GeSi5W3 (space group Fmm2, no. 42), (010) surface, 13.8 Å thick film | PET-OMat-S (machine-learned potential) | γ_surf: 2.04 J/m^2